{"compound": "reactant-side complex on the gas-phase pathway from MoCl5 + cyclo[NHSiH2NHSiH2] to Mo(NHSiH2NHSiH2Cl)Cl4", "system": "doublet; second reactant: a molecular model of a silazane ring of two Si; surface modeled: silicon nitride", "method": "ωB97X-D3(BJ)", "total Hirshfeld charge of the reactant 1 fragment [e]": -0.10, "net spin population (α − β) on the first reactant moiety": 0.99}
{"compound": "product complex of the gas-phase ligand exchange MoO2(acac)2 + AlH3 → MoH(O)2(acac) + AlH2(acac)", "system": "singlet; acac: acetylacetonate", "method": "ωB97X-V", "total Hirshfeld charge of the reactant 1 fragment [e]": 0.05}
{"compound": "reactant-side complex on the gas-phase pathway from Al(CH3)3 + cyclo[NHSiH2NHSiH2] to Al(NHSiH2NHSiH2CH3)(CH3)2", "system": "singlet; second reactant: a molecular model of a silazane ring of two Si; surface modeled: silicon nitride", "method": "ωB97X-D3(BJ)", "total Hirshfeld charge of the reactant 1 fragment [e]": -0.29}
{"compound": "reactant-complex minimum on the gas-phase potential energy surface for the oxidative addition RhCl3 + NH3 → RhH(NH2)Cl3", "system": "multiplicity: singlet", "method": "ωB97X-D3(BJ)", "total Hirshfeld charge of the reactant 1 fragment [e]": -0.36}